First-principles data

Calculations on N2* dissociation to 2 N* on Ir(111) pre-covered with 13.6 F atoms/nm² (periodic surface cell of 1.03 square nanometres) with harmonic transition-state theory on RPBE//rev-vdW-DF2 (remark: the barrier may be too high, as the path starts above the reactants' lowest state) yield a log10 k_fwd (s⁻¹) at 200 °C of -28.8, a log10 k_fwd (s⁻¹) at 300 °C of -21.6, a log10 k_fwd (s⁻¹) at 400 °C of -16.5, a log10 of the backward rate constant in site⁻¹ s⁻¹ at 300 °C and unit coverages of 6.3 and a log10 of the reactive sticking coefficient at 300 °C, neglecting site blocking by the layer of -35.5.